Compound, Symmetry, System, Theory, Remark, Result
"gas-phase ligand transfer Ru(CH₂CHCH₂)₂(1,5-cod) + BH₃ → RuH(CH₂CHCH₂)(1,5-cod) + BH₂CH₂CHCH₂", -, "cod: 1,5-cyclooctadiene", ωB97X-D3(BJ), -, reaction entropy change ΔS at 298 K and a pressure of 1 bar 78.1 J/(mol K); reaction zero-point energy change ΔE_ZPE -3.7 kJ/mol
pristine Ru(0001), -, "band of the antisymmetric Ru-B stretch of B bonded to three Ru (mixed with the antisymmetric stretch of H bonded to B and Ru; the higher in wavenumber of 2 such; one mode per cell) at the reacting site after the step BH3 → BH2* + H*, slab model with a cell area of 1.0 nm²", PBEsol, not checked against measurements; the product may have lower forms, infrared intensity per cell for polarization perpendicular to the surface 0.0 km/mol
Mo, Im-3m, "W-O pair (W on Mo's site and interstitial O), 108-site supercell, 4.85 Å apart, sharing 1 host neighbour, O beside 6 Mo", RPBE on rescaled r2SCAN geometries, not checked against measurements, binding energy of the complex (positive if association is favoured) 0.008 eV
reaction Si₃H₈* → SiH₃SiH₂* + SiH₃* on the Ni/Si termination of NiSi(111) precovered by PF₃ at 2.6 per nm², -, periodic surface cell of 1.16 square nanometres, RPBE//rev-vdW-DF2, "an adsorbed state may be short-lived; the layer rearranges into a higher form than its reference, and a lower one may exist; a lower path, on which other bonds change too, may exist; the reactant is unbound in this method, so this means little", activation energy (E_a) relative to the adsorbed reactant state 1.60 eV
"gallium zinc oxide (amorphous, 1 Ga per 5 Zn)", -, "O atom (bonded to 2 Ga and 2 Zn; to 1 Ga and 2 Zn without the defect; 2.68 Å from the defect) at an O vacancy holding two H (charge 0; as two H on metals; the missing O was bonded to 4 Zn; nearest metals Zn at 2.0 Å, Zn at 2.1 Å, Zn at 2.4 Å, Zn at 2.8 Å and Zn at 2.9 Å)", r²SCAN, such values missed their lab check; a learned potential made the glass; includes a lasting rearrangement of the glass, ¹⁷O quadrupolar coupling constant C_Q 1.78 MHz; η (EFG) 0.44
wurtzite AlN, -, "potassium-on-aluminum substitution (K(Al)), charge +1, spin 3/2, about C3v symmetry, nucleus: Al with 4 N at 1.86 to 1.89 Å, 1.89 Å from the atom with the most spin, mean of 6 alike", r2SCAN on HSE06 geometries, a state with opposed spins is lower; the ground state is unsure, Voronoi spin population of the atom -0.005 electrons
"aqueous conversion of [Sn(H3SiO4)2(H2O)2] (seesaw, singlet, ligand bound by 2 O, protonated at O ×6) to [Sn(H3SiO4)2(H2O)] (trigonal pyramidal, singlet, ligand bound by 2 O, protonated at O ×6)", -, "balanced by liquid water; ligand, in any protonation state: silicate", r2SCAN-D4/SMD//B3LYP-D4 with no outer waters, not checked against measurements, standard Gibbs free energy change at 25 °C -0.9 kJ/mol
orthorhombic PdSi (palladium silicide), "Pnma, orthorhombic", "free-standing [010] NW (diameter 0.99 nm), 18 atoms per unit cell, composition Pd₉Si₉", RPBE on rescaled r2SCAN geometries, -, N(E_F) 0.376 states/(eV atom)
H₂O₂-induced oxidation in water of the Al–As linkage in an AlCl₂(H₂O)–AsH₂ cluster representing AlAs, -, "3 extra explicit H2O, [etchant] = 1 M, multistep oxidation pathway", LC-ωPBE-D3(BJ)/SMD//B3LYP-D4, "this method missed its lab check; B3LYP-D4 and ωB97M-V disagree, so the saddle may be misplaced; the metal has fewer neighbors than in many solids, so may react far more easily than its film; the metal may hold too few waters; ωB97M-V's barriers on metals are below measured ones", "free energy of activation ΔG_act (25 °C, max. rise from reactants or any prior minimum) 108.7 kJ/mol; log10 of the Eyring rate constant per bond (s⁻¹) at 25 °C and 1 M etchant -6.2"
cubic RuSi (ruthenium silicide), "Pm3̄m, cubic", "V_Si–Br complex, Br neighbouring 8 Ru and 6 Si, vacancy creation included, Br from HBr precursor giving off H₂, Si removed to its elemental phase", r2SCAN+rVV10 on rescaled r2SCAN geometries, not checked against measurements, dissolution energy neglecting zero-point vibrations 5.70 eV; energy of solution corrected for zero-point vibrations using r2SCAN frequencies 5.71 eV
3C-SiC, "F4̄3m, cubic", "copper-on-silicon substitution (Cu(Si)), 3C polytype, charge 0, spin 3/2, about Td symmetry, nucleus: Si with 4 C at 1.89 Å, 5.34 Å from the atom with the most spin, mean of 12 alike", r2SCAN on HSE06 geometries, the isotropic part lacks core polarization, Si-29 contact hyperfine constant 1.04 MHz; ²⁹Si dipolar hyperfine coupling T (A∥ = a_iso + 2T) -0.12 MHz
gaseous Mo(NtBu)2Cl2, -, name: bis(tert-butylimido)dichloromolybdenum, binary-encounter-Bethe (BEB) theory on G0W0 levels//ωB97X-D3(BJ), not checked against measurements, electron-impact total ionization cross section (TICS) at 10 eV 0.132 Å²; electron-impact total ionization cross section (TICS) at 12 eV 1.17 Å²; electron-impact total ionization cross section (TICS) at 15 eV 5.33 Å²; electron-impact total ionization cross section (TICS) at 20 eV 14.3 Å²; electron-impact total ionization cross section (TICS) at 30 eV 27.0 Å²; electron-impact total ionization cross section (TICS) at 50 eV 37.0 Å²
ordered Hf₀.₅Zr₀.₅O₂, "Pc, monoclinic", "complex of an aluminum-on-hafnium substitution and an aluminum-on-zirconium substitution (Al(Hf)–Al(Zr)), polar orthorhombic phase, Hf and Zr in alternate (001) planes, charge -1, spin 1/2, about C1 symmetry, nucleus: O with 1 Al at 1.95 Å, 1 Hf at 2.04 Å and 1 Zr at 2.17 Å, 2.46 Å from the atom with the most spin", r2SCAN on HSE06 geometries, this charge is never the stable one; in a test radical the isotropic part was over 25% off the all-electron value, isotropic ¹⁷O hyperfine constant A_iso -26.2 MHz; anisotropic ¹⁷O hyperfine coupling constant b (A∥ = a + 2b) -21.9 MHz
"half-SH, half-H terminated Ge(100)-(2×1) surface (one of each per dimer, every SH on the same side of the row)", -, "etch step (*Ge)2(*GeH)Ge(SH) + HBr(g) → (*Ge)2GeBr(SH) + *GeH2 (HBr breaking the Ge-Ge dimer bond), site Ge starting with bonds to S at 2.26 Å and to Ge at 2.45, 2.46, 2.50 Å, 1.28 nm² cell", ωB97M-V//r2SCAN+rVV10, not checked against measurements, "ΔE_ads before reaction (negative if bound) -0.25 eV; reaction energy from the separated reactants to the product -0.08 eV; energy of reaction at the most stable site found, referenced to the separated reactants -0.65 eV"
ferroelectric orthorhombic HfO₂, -, "complex of a carbon-on-oxygen substitution and a magnesium-on-hafnium substitution (C(O)–Mg(Hf)), charge +1, spin 1/2, on the O site with 3 Hf at a mean 2.10 Å, about C1 symmetry, nucleus: Hf with 7 O at 2.10 to 2.29 Å, 2.99 Å from the atom with the most spin", DD-PBE0 on HSE06 geometries, the electron may be partly the host's own, Voronoi spin population of the atom 0.011 electrons
"hydroxylated wurtzite ZnO(0001), with 5.6 bridging OH per nm²", -, "Al atom (in AlCl2; bonded to 2 Cl, and to 2 O of the surface) of reacted AlCl3 (split into AlCl2 (on O and Zn) and Cl (on Zn)), coverage 0.92 per nm²", r2SCAN+rVV10, the slab has an unscreened polarization field; other products may be lower, smallest bonded Al–Cl distance 2.10 Å; d_max(Al–Cl) 2.22 Å; distance from adsorbate Al to the bonded surface O atom 1.75 Å; Δz above the uppermost heavy atom of the adsorbate-free surface 1.4 Å